formula, symmetry, case, functional, remark, result
A-type La2O3, -, lanthanum-site titanium (TiLa), r²SCAN with HSE06 band edges, this method failed its lab check on such levels, E_CBM - E(2-/3-) 0.16 eV
h-BN, P63/mmc, boron-site ruthenium (RuB), DFT-HSE06, further charges may be stable, E_CBM - E(2-/3-) 0.01 eV
Ag2O9Ti4, C2/m, hydrogen in an interstitial position (H_i), DD-RSH-CAM, -, E_CBM - E(0/1-) 0.22 eV
WO3, P21/c, interstitial Co, r²SCAN with HSE06 band edges, further charges may be stable, E_CBM - E(0/1-) 0.28 eV
GeHf3O8, I-42m, "hafnium-site niobium (NbHf), crystallographic site 4d, (x, y, z) = (0, 0.5, 0.25)", r²SCAN with HSE06 band edges, further charges may be stable, E_CBM - E(0/1-) 1.75 eV
AgBiCr2O8, I-4, chromium interstitial (Cr_i), r²SCAN with HSE06 band edges, "further charges may be stable; By its imaginary polar vibration the perfect crystal would distort at 0 K, and these numbers are for the undistorted form", E_CBM - E(1+/0) 0.65 eV
ordered LiTa0.5Nb0.5O3, R3, "oxygen-site fluorine (FO), Wyckoff site 9b, x = 0.05, y = 0.34, z = 0.78", r²SCAN with HSE06 band edges, further charges may be stable, E_CBM - E(1+/0) 0.67 eV
sillenite Bi12O20Si, -, silicon-site arsenic (AsSi), r²SCAN with HSE06 band edges, -, E_CBM - E(1+/1-) 0.56 eV
C19H20O, Cmc21, Cl on O's site, r²SCAN+rVV10 with HSE06 band edges, -, E_CBM - E(0/1-) 0.23 eV
Nb2O6Sn, C2/c, "oxygen-site fluorine (FO), Wyck. 8f, x/a = 0.14, y/b = 0.46, z/c = 0.93", r²SCAN with HSE06 band edges, further charges may be stable, E_CBM - E(1+/0) 0.40 eV
C10H6N2O4, P-1, "oxygen-site chlorine (ClO), atomic position 2i: 0.29, 0.43, 0.92", r²SCAN+rVV10 with HSE06 band edges, -, E_CBM - E(0/1-) 0.19 eV
O24P6SrZr4, R-3, "missing oxygen atom (VO), Wyck. 18f, x/a = 0.0, y/b = 0.18, z/c = 0.09", DD-RSH-CAM, -, E_CBM - E(1-/2-) 0.50 eV
thortveitite-type Ge2O7Sc2, C2/m, scandium-site iron (FeSc), r²SCAN with HSE06 band edges, "further charges may be stable; The perfect crystal gains by a distortion that a defect or a carrier set off in another calculation, so it is probably unstable at 0 K, and these numbers are for the undistorted form", E_CBM - E(1-/3-) 0.07 eV
F4Zr, P21/c, zirconium-site niobium (NbZr), r²SCAN with HSE06 band edges, -, E_CBM - E(1+/0) 2.43 eV; E_CBM - E(0/1-) 0.79 eV
CaGeO3 wollastonite, P-1, "La on Ca's site, site 2i at 0.26 0.43 0.71", r²SCAN with HSE06 band edges, -, E_CBM - E(1+/0) 0.88 eV
As2OSr4, I4/mmm, "strontium-site iron (FeSr), 4c lattice site at (0, 0.5, 0) in reduced coordinates", r²SCAN+rVV10 with HSE06 band edges, -, E_CBM - E(0/1-) 0.11 eV